Computed values

crystal	system	theory	remark	result
substitutional Sn on an Ga site near the amorphous HfO2/amorphous InGa3Zn2O8 interface	within a-InGa3Zn2O8, 0.4 Å beyond interface 2, first shell of 4 O	HISS	one site in one model; one charge is only metastable; the glass itself may hold the carrier; the same calculation in HSE06 missed its lab check	trap energy E_T − E_V for the +1/0 transition, with respect to the a-InGa3Zn2O8 valence band 4.08 eV
N substituting for O, with H added, near the a-Al2O3/a-InGa3Zn2O8 interface	distance from interface 1 into the amorphous InGa3Zn2O8: 2.5 Å	r²SCAN	one site in one model; a metastable level in HSE06; the glass itself may hold the carrier; the passivant doesn't stay bonded at the defect; includes a wider rearrangement of the stack; an unsure charge correction; the same calculation in HSE06 missed its lab check	trap energy E_T − E_V for the +6/+5 transition, with respect to the a-InGa3Zn2O8 valence band 1.02 eV; trap energy E_T − E_V for the +5/+4 transition, with respect to the a-InGa3Zn2O8 valence band 1.18 eV; trap energy E_T − E_V for the +4/+3 transition, with respect to the a-InGa3Zn2O8 valence band 1.62 eV; trap energy E_T − E_V for the +3/+2 transition, with respect to the a-InGa3Zn2O8 valence band 1.62 eV; trap energy E_T − E_V for the +2/+1 transition, with respect to the a-InGa3Zn2O8 valence band 1.40 eV